First-principles data

Crystal	System	Functional	Remark	Lattice thermal conductivity at 300 K (perpendicular to c) [W/(m K)]	Lattice thermal conductivity at 300 K (along c) [W/(m K)]
4H-silicon carbide	substitutional Ca on the C site, 4H polytype, hexagonal C site, charge state +2, Ca relaxed off-center, free-carrier scattering neglected, defect concentration 1×10²⁰ cm⁻³	r²SCAN + T-matrix and Boltzmann transport	this method missed its lab check on dopants that give free carriers; the defect's scattering is probably a little low; may not be converged in the phonon mesh; rough, as its electronic state depends on the k-points	149	134